Simulation summary

| crystal | space group | case | method | computed bandgap [eV] | lab value |
|---|---|---|---|---|---|
| alpha-PbO | - | uniaxially strained by +1% along [100] | MN15 | 3.40 | unstrained PbO (litharge (α, tetragonal), P4/nmm): band gap 1.9 eV |
| trigonal Nb3CrC2N2 | P3m1, #156 | (10-10)-layered antiferromagnetic order | hybrid DFT (HSE06) | 0.00 | - |